* trigonal In<sub>2</sub>Ga<sub>2</sub>SSe<sub>3</sub> (P3m1): HSE06@PBE calculated band gap 1.03 eV
* trigonal InScNP (P3m1), ε<sub>biax</sub> = +0.75% in the (0001) plane: GGA-PBE calculated band gap 0.87 eV
* cubic diamond (carbon), ε<sub>biax</sub> = +0.5% in the (111) plane: GW (G0W0@PBE) calculated band gap 5.52 eV [observed: unstrained C (diamond, Fd-3m): band gap 5.45 eV (298 K)]
* orthorhombic HfTiGe<sub>2</sub> (Cmmm), biaxially strained by +2.25% in the (100) plane, cell otherwise fixed: PW91 calculated band gap 0.00 eV
* ilmenite sodium niobate, uniaxial [11-20] strain of +1%: HSE06@PBE calculated band gap 5.98 eV [observed: unstrained NaNbO3 (Pbcm): band gap 3.4 eV (photoconductivity)]
* tetragonal Ba<sub>3</sub>Mo<sub>2</sub>O<sub>7</sub> (I4/mmm), ε<sub>biax</sub> = -2% in the (110) plane: vdW-DF-cx calculated band gap 0.00 eV
* monoclinic LaSc<sub>2</sub>AlN<sub>4</sub> (P2/m): r2SCAN0 calculated band gap 2.28 eV
* trigonal Ga<sub>4</sub>TeSe<sub>2</sub>S (P3m1), P3m1 site ordering, fraction of unlike pairs = 0%: r2SCAN+D4 calculated band gap 0.73 eV